Hf2ZrS6 (C2/m, No. 12), -1% biaxial strain in the (001) plane by PBE+D3(BJ) (remark: doubtful) => average electron effective mass 0.52 m_e
GeSiO4 (P2) by DFT-PBEsol => average electron effective mass 0.50 m_e
LaScO3 (R-3c, No. 167), at 4 GPa by DFT-PBE => average electron effective mass 1.12 m_e
Fe3GaO6 (R3, No. 146) by DFT-PBE (remark: doubtful) => average electron effective mass 3.02 m_e